PBE run on In1 N6 Sc5 (No. 12), biaxial ε∥ = -0.8%, (001) plane finished: effective mass of electrons = 0.39 mₑ
PBEsol run on Cl9 In5 (No. 167), 6 GPa finished: effective mass of electrons = 0.46 mₑ
PBEsol run on Cd1 O6 Pt3 (No. 65) (remark: doubtful: the gap is so narrow that the bands may be inverted) finished: effective mass of electrons = 1.81 mₑ
PBE+D3(BJ) run on Ga2 In6 Se5 Te3 (No. 6), biaxial ε∥ = -2%, (001) plane (remark: doubtful: the gap is so narrow that the bands may be inverted) finished: effective mass of electrons = 0.08 mₑ
PBEsol run on Ba3 O8 Sn2 Sr1 (No. 38) finished: effective mass of electrons = 0.38 mₑ
PBE+D3(BJ) run on high quartz (SiO2), sheared by +2.25% between the [1-100] and [11-20] axes finished: effective mass of electrons = 0.53 mₑ [experiment: SiO2 (amorphous): electron mass 0.5 m_e (film, tunnelling effective mass, thermally grown thin oxide, Fowler-Nordheim tunnelling)]
PBEsol run on Mg1 O6 Zn5 (No. 156) (remark: doubtful: the differences between the cells may be largely numerical noise or rounding) finished: effective mass of electrons = 0.18 mₑ
r2SCAN run on Cd3 Hg1 S6 Zn2 (No. 8), under uniaxial strain of +2.4% in the [100] direction, other dimensions fixed finished: effective mass of electrons = 0.14 mₑ
PBEsol run on Al4 As4 Ga1 P1 (No. 160) finished: effective mass of electrons = 0.14 mₑ
PBE run on Sc2Si2O7 (C2/m), on the lattice of Lu2Si2O7 finished: effective mass of electrons = 2.23 mₑ
LAK run on As1 H8 Na2 O10 P1 (No. 6), 3 GPa (remark: doubtful: the cell isn't fully relaxed) finished: effective mass of electrons = 0.59 mₑ
r2SCAN run on Pb2HfTiO6 (R3m) (remark: doubtful) finished: effective mass of electrons = 1.29 mₑ